Computed values

HfTiN2S in I4mm, #107, (001) plane strained biaxially by +1%
functional: GLLB-SC
calculated smallest direct gap: 1.920 eV

chalcopyrite AgAlSe2 in I-42d, #122
functional: DFT (LDA)
remark: doubtful: it includes the strain energy of another functional's geometry
formation energy per atom: -0.5 eV atom⁻¹

MnNiCu2 in I4/mmm, #139
functional: SevenNet-0 (machine-learned potential)
lowest optical-branch frequency at the BZ center (negative for an imaginary mode): 131.3 cm⁻¹

AgCu5 in P4/mmm, #123
functional: r2SCAN+SOC
electronic DOS in a window of about ±0.2 eV centered on the Fermi energy: 0.285 states/eV per atom

CdBr3 in C2, #5
functional: DFT (PBEsol)
density ρ: 4.053 g/cc
mean NN distance: 2.577 angstrom
a: 12.24 angstrom
lattice parameter b: 6.216 angstrom
unit cell dimension c: 9.144 angstrom
β (conventional cell): 123.9 deg

Sc2GaAl3 in Pmm2, #25
functional: MACE-MPA-0 (machine-learned potential)
Voigt–Reuss–Hill shear modulus: 62.86 GPa
Young's modulus (Voigt–Reuss–Hill average): 148.7 GPa
Poisson's ratio from the Hill-averaged bulk and shear moduli: 0.183
longitudinal sound speed in the polycrystalline material: 6.646 km/s
polycrystalline shear wave velocity: 4.140 km/s
Debye temperature derived from elastic moduli: 516.8 K

CaMgAl in Imma, #74
functional: DFT (PBEsol)
lowest optical-branch frequency at the BZ center (negative for an imaginary mode): 127.4 cm⁻¹
electron-phonon mass enhancement parameter λ: 0.353
mean free path of electrons at 300 K: 8.928 nm

AuGaTeSe in I212121, #24
functional: vdW-DF3-opt2
formation energy per atom: -0.2 eV atom⁻¹

NaFeO6Br in P312, #149
functional: LDA+U
net magnetization: 0.2 Bohr magnetons per atom

Ba2InO3F in P4/nmm, +2% biaxial strain in the (001) plane
functional: evGW@r2SCAN
calculated smallest direct gap: 4.909 eV

Cs2LiIrCl6 in P-3m1
functional: DFT (r2SCAN)
remark: without LO-TO splitting
ω_max(Γ): 324 cm⁻¹

GaPOS3 in P1, #1, +2.4% strain along the [001] axis, no transverse cell relaxation
functional: G0W0+BSE
electron–hole binding energy of the lowest direct excitonic state: 0.633 eV
lowest dipole-allowed exciton energy: 4.781 eV
BSE refractive index at 589 nm: 2.200

FeCo5 in P-62m, #189
functional: DFT (r2SCAN)
formation energy per atom: 0.0 eV atom⁻¹

CaO3 in Aea2, #41
functional: vdW-DF3-opt2
CBM effective mass: 1.54 m_e

In2Ga4N4SbAs in C2, #5
functional: hybrid DFT (HSE06)
volume: 19 Å³/atom

MgCdSe2 in P1, #1
functional: DFT (r2SCAN)
density ρ: 4.564 g/cc
mean NN distance: 2.591 angstrom
a: 4.097 angstrom
lattice parameter b: 6.614 angstrom
unit cell dimension c: 8.144 angstrom
avg. distance from Se to its 4 NNs: 2.629 angstrom

Mg2Cd5STe6 in R3m, +2.4% biaxial strain in the (0001) plane, other dimensions held
functional: DFT (r2SCAN)
remark: without LO-TO splitting
ω_max(Γ): 348 cm⁻¹

BaRhSbO6 in P312
functional: hybrid DFT (HSE06)
net magnetization: 0.2 Bohr magnetons per atom

TiPdAu in I4mm, #107, (110) plane strained biaxially by -1.5%, remaining dimensions unchanged
functional: hybrid DFT (HSE06)
electronic DOS in a window of about ±0.2 eV centered on the Fermi energy: 0.328 states/eV per atom
average vF: 5.342 10⁵ m/s
strain energy: 10.27 meV/atom
average of the two in-plane principal stresses (tension taken as positive): -7.266 GPa

La2Zn2Sn in Immm, #71
functional: hybrid DFT (HSE06)
lowest optical-branch frequency at the BZ center (negative for an imaginary mode): 79.89 cm⁻¹

CsYSe2 in P-3m1, #164
functional: DFT (PBEsol)
K0: 38 GPa

MgZn4Se2Te3 in R3m
functional: DFT (PBEsol)
lowest optical-branch frequency at the BZ center (negative for an imaginary mode): 26.11 cm⁻¹

Li4OBr2 in I4/mmm, +0.75% uniaxial strain along [110]
functional: DD-RSH-CAM
calculated band gap: 7.7 eV

Co7Al in Fm-3m
functional: DFT (PBEsol)
electronic DOS in a window of about ±0.2 eV centered on the Fermi energy: 1.319 states/eV per atom
spin polarization near EF: -62.16 %
Voigt–Reuss–Hill shear modulus: 91.32 GPa
Young's modulus (Voigt–Reuss–Hill average): 240.9 GPa
C11: 285.4 GPa
C12: 190.0 GPa

AlIn2P3 in P6322, #182
functional: DFT (PBEsol)
formation energy per atom: 0.0 eV atom⁻¹

Ir2NiAgAl4 in Cmmm, #65
functional: hybrid DFT (HSE06)
formation energy per atom: -0.7 eV atom⁻¹

Cs2Li3At5 in C2/m, #12, (100) plane strained biaxially by +1.2%
functional: DFT (PBEsol)
strain energy: 0.484 meV/atom
average of the two in-plane principal stresses (tension taken as positive): 0.160 GPa

SrZnPt2Sn in I-4m2, #119
functional: optB88-vdW
volume: 22 Å³/atom

CaCo2Si2 in I4/mmm, #139, uniaxially strained by +3% along [110]
functional: hybrid DFT (HSE06)
volume: 15 Å³/atom

CaPt3B in P4mm, #99
functional: DFT (PBEsol)
formation energy per atom: -0.7 eV atom⁻¹

Be2Zn2Te3Se in Pm, #6
functional: DFT (r2SCAN)
total (electronic + ionic) dielectric constant: 9

GaAl3N3P in Amm2, #38, uniaxially strained by -1% along [010]
functional: r2SCANh
calculated band gap: 0.5 eV